DFT results

Calculations on LaAuGa6 in P4/mmm with HSE12s (remark: without LO-TO splitting) yield an ω_max(Γ) of 256 cm^-1.